{"formula": "CaGa2Sn", "sg": "Pnma", "case": "(001) surface, 11.3 Å film", "xc": "DFT (PBEsol)", "work function [eV]": 4.2}
{"formula": "Pt5Ge2 (110) surface", "sg": "C2/c", "case": "9.9 Å thin film", "xc": "r2SCAN meta-GGA", "work function [eV]": 5.3}
{"formula": "Cs2MnF5", "sg": "P4/mmm", "case": "Mg substituting for Mn, substituted fraction x = 1/4", "xc": "PBEsol+DMFT", "remark": "not the ground state", "largest lasting moment of a d shell in the paramagnet [μB]": 3.916, "largest instantaneous moment of a d shell [μB]": 3.973}
{"formula": "KAuBr6", "sg": "P-1", "case": "neutral Br-site vacancy (3-fold site), 32-site supercell", "xc": "r2SCAN meta-GGA", "net spin moment of the cell [μB]": 1, "largest spin moment on one atom [μB]": 0.314}
{"formula": "ordered YGa0.2Al0.8 (101) surface", "sg": "P4/mmm", "case": "10.5 Å thin film", "xc": "DFT (PBEsol)", "surface energy [J/m2]": 1.5}
{"formula": "TaMoSe4", "sg": "Pm", "case": "sheet, 2 layers", "xc": "HSE06+D3(BJ)", "density of states within about 0.2 eV of the Fermi level [states/eV per atom]": 0.353}
{"formula": "TaNiAl2 (110) surface", "sg": "P4/mmm", "case": "4.0 Å thin film", "xc": "r2SCAN meta-GGA", "density of states within about 0.2 eV of the Fermi level [states/eV per atom]": 0.413}
{"formula": "CrNi2 (001) surface", "sg": "I4/mmm", "case": "10.7 Å thin film", "xc": "HSE06 hybrid DFT", "calculated band gap [eV]": 0.0}
{"formula": "HfZr3CN3 (110) surface", "sg": "P4mm", "case": "6.9 Å thin film", "xc": "DFT (PBEsol)", "work function [eV]": 2.5}
{"formula": "Mo3Se4Te2", "sg": "Cm", "xc": "vdW-DF2", "formation energy [eV/atom]": -0.4}
{"formula": "pyrochlore Ca2Ta2O7", "case": "Fe substituting for Ca, substituted fraction x = 1/8", "xc": "HSE12s", "remark": "doubtful", "calculated widest gap near the Fermi level [eV]": 3.084}
{"formula": "AgBiSBr2", "sg": "Cmcm", "case": "neutral Bi-on-Ag antisite defect, 30-site supercell", "xc": "r2SCAN+D3(BJ)", "remark": "doubtful", "net spin moment of the cell [μB]": 0.500, "largest spin moment on one atom [μB]": 0.172}